- Ca2LiIn3Al4 (P-4m2): MACE-MPA-0 (machine-learned potential) wavenumber of the lowest-lying optical phonon at the Brillouin zone centre (negative if imaginary) 26.97 cm⁻¹
- Ta₂MoWCo₈ (P-4m2): SevenNet-0 (machine-learned potential) wavenumber of the lowest-lying optical phonon at the Brillouin zone centre (negative if imaginary) 62.20 cm⁻¹
- Na₂Li₂TaO₄ (C2/m): PET-OMat-S (machine-learned potential) wavenumber of the lowest-lying optical phonon at the Brillouin zone centre (negative if imaginary) 135.2 cm⁻¹
- LuAgSSe (C2/m): PET-OMat-S+D3(BJ) (machine-learned potential) wavenumber of the lowest-lying optical phonon at the Brillouin zone centre (negative if imaginary) 48.12 cm⁻¹
- BeIn5O8 (F-43m): MACE-MPA-0 (machine-learned potential) wavenumber of the lowest-lying optical phonon at the Brillouin zone centre (negative if imaginary) 62.67 cm⁻¹
- ZrB2C (R-3m), on the lattice of UB2C: PBEsol wavenumber of the lowest-lying optical phonon at the Brillouin zone centre (negative if imaginary) -87.64 cm⁻¹
- Mg₃STe₂ (P3m1): GAM wavenumber of the lowest-lying optical phonon at the Brillouin zone centre (negative if imaginary) 24.53 cm⁻¹
- AsCl₃ (R-3), at 6 GPa: MACE-MPA-0+D3(BJ) (machine-learned potential) wavenumber of the lowest-lying optical phonon at the Brillouin zone centre (negative if imaginary) 78.92 cm⁻¹